Calculated properties

CuIn5S4Se4 in No. 111 | r²SCAN+D3(BJ)-ATM | calculated widest gap near the Fermi level: 0.633 eV | calculated gap between filled and empty levels: 0.633 eV; vs measured: CuIn5S4Se4 (phase not stated): band gap 1.3 eV (film, spray-pyrolysed)
LaNiCu11 in P-1, neutral Ni-on-Cu antisite (next to 12 Cu, 1 La and 1 Ni), 26-atom cell | r²SCAN+rVV10 | density of states within about 0.4 eV of the Fermi level: 0.399 states/eV per atom
Fr3K2AgSb2 in No. 166 | CAM-B3LYP | calculated band gap: 3.53 eV
phosphonium bromide (PH4Br) in No. 129, neutral interstitial H (H_i), 48-atom supercell | HSE06+D3(BJ) | calculated widest gap near the Fermi level: 2.623 eV | calculated gap between filled and empty levels: 2.623 eV | net spin moment of the cell: 1 μB
TaW3Mo3N7 in No. 8, neutral Mo vacancy defect (Vac_Mo) (site 3 of 3), 42-atom cell, μi = μi(pure element) | r²SCAN+D3(BJ)-ATM | formation energy: -1.50 eV
AuCu4 (110) in No. 139, 7.7 Å thick | HSE12s | work function: 4.55 eV
Sc8AlInSe2S4 in No. 12 | PET-OMAD-S (machine-learned potential) | transverse speed of sound in a polycrystal: 3.131 km/s | elastic Debye temperature: 389.1 K
ScTaAl4 in No. 216, neutral antisite Sc on the Al sublattice (Sc_Al), 24-atom supercell | DFT-r2SCAN | density of states within about 0.4 eV of the Fermi level: 0.378 states/eV per atom
Sr2Ag2Ge in No. 15 | DFT (LDA) (remark: doubtful: it includes the strain energy of another functional's geometry) | formation energy: -0.38 eV/atom
ZrTaW2C4 in No. 11 | BEEF-vdW (remark: doubtful: it includes the strain energy of another functional's geometry) | formation energy: -0.32 eV/atom
RhPt3Al4 in No. 146, substitutional Zn on the Pt site (Zn_Pt), 1 out of 12 | HISS | density of states within about 0.4 eV of the Fermi level: 0.280 states/eV per atom
NaBeP in P4/nmm, (101) surface, 13.0 Å film | r²SCAN+D4 | electron affinity: 3.54 eV
La2PAs in No. 123, neutral As vacancy defect (Vac_As), 32-atom supercell | vdW-DF2 | density of states within about 0.4 eV of the Fermi level: 0.287 states/eV per atom
Ti6Ir7Al16 in Fm-3m, Rh substituting for Ir (site 2 of 2), 1 in 7 | HISS | density of states within about 0.4 eV of the Fermi level: 0.379 states/eV per atom
Co4Fe4PdPt3Ni4 in No. 12 | DFT-PBEsol | density of states within about 0.4 eV of the Fermi level: 0.943 states/eV per atom | spin polarisation near the Fermi level: -57.35 % | largest spin moment on one atom: 2.807 μB | energy of mixing from CoFePdNi and CoFePtNi in the P2/m structure: -0.604 meV/atom
YAgSnTe3 (100) in No. 11, 8.5 Å thick | DFT (LDA) (remark: doubtful: it includes the strain energy of another functional's geometry) | surface energy: 0.46 J/m2
TiIrNi2Ge2 in No. 99 | PBEsol+DMFT | largest lasting moment of a d shell in the paramagnet: 0.261 μB | largest instantaneous moment of a d shell: 1.639 μB | mass enhancement of the quasiparticles: 1.261
AgSnGeSe4 in C2 | DFT-r2SCAN | density of states within about 0.4 eV of the Fermi level: 0.363 states/eV per atom
Ta2Ru in No. 63, neutral Ta vacancy defect (Vac_Ta) (next to 6 Ru and 8 Ta), Ru-rich limit, 36-atom supercell | DFT-HSE06 (remark: doubtful: it includes the strain energy of another functional's geometry) | formation energy: 1.58 eV
SrRuZnP in P4/nmm, (101) surface, 11.1 Å film | HSEsol+SOC | work function: 3.63 eV
Pd3PtGe2 in No. 15 | DFT-PBEsol (remark: doubtful: it relaxed to a cell whose proportions differ from the given one's by over 8%) | formation energy: -0.50 eV/atom
NaBaGaF6 in No. 149, neutral interstitial F (F_i), 27-atom cell, μi = μi(pure element) | DFT-PBEsol | formation energy: 0.46 eV
CsTl3K4S4 in No. 6 | MN12-SX | calculated band gap: 2.19 eV
Sn2PbGe2STe4 in No. 1 | DFT-PBEsol | formation energy: -0.23 eV/atom
TiNbSb in No. 107 | PET-MAD-S 1.6 (machine-learned potential) | volume: 18.5 Å³/atom
MoPd5 in No. 65 | MEAM (force field) | bulk modulus: 213 GPa
YAgS2 (100) in No. 10, 6.5 Å thick | r²SCAN+SOC | ionization energy: 5.12 eV
RuFeIr4 in No. 47 | DFT-PBEsol | density of states within about 0.4 eV of the Fermi level: 1.008 states/eV per atom | spin polarisation near the Fermi level: -0.57 % | largest spin moment on one atom: 2.138 μB
Au2AsPO8 in No. 5 | r²SCAN+D3(BJ) (remark: doubtful) | hole mass (harmonic mean over directions): 2.683 m_e
Ag5Pd3 in No. 12 | PET-MAD-S 1.6 (machine-learned potential) | bulk modulus: 112 GPa
ScGaMgO4 in No. 160, substitutional Li on the Mg site (Li_Mg), 1 out of 4 | DFT-r2SCAN | net spin moment of the cell: 0.999 μB | largest spin moment on one atom: 0.221 μB
BaAgZn2 (11-20) in No. 166, 4.5 Å thick | MS-PBEl | work function: 2.74 eV